First-principles data

* LiSnPbCl5 (P1): DFT-HSE06 (remark: doubtful: it includes the strain energy of another functional's geometry) LiSn2Cl5–LiPb2Cl5 mixing energy (P1 endmembers as reference) -2.207 meV atom⁻¹
* triclinic Pb3SnLi2Cl10 (#1): DFT-PBEsol (remark: doubtful: the cell and its end members may not have kept one structure) LiSn2Cl5–LiPb2Cl5 mixing energy (P1 endmembers as reference) 0.634 meV atom⁻¹
* Li2Sn3PbCl10 (P1): DFT (LDA) (remark: doubtful: it includes the strain energy of another functional's geometry) LiSn2Cl5–LiPb2Cl5 mixing energy (P1 endmembers as reference) 1.542 meV atom⁻¹